Calculated properties

[PBEsol] rubidium indium bismuth hydride RbInBiH (P3m1): volume per atom = 30.2 Å3/atom